Simulation summary

AgPdF6 (P-1) was studied in r2SCAN, where its density ρ equals 5.13 g/cm3, its energy above the lowest-energy combination of other phases equals -55 meV atom⁻¹ and its cohesive energy of the solid equals 2.95 eV/atom.
Within r2SCAN, a (001) slab of Ti<sub>4</sub>NiHg<sub>4</sub> intermetallic (I4/mmm) (spin-unpolarized) is found to have a work function Φ of 4.26 eV.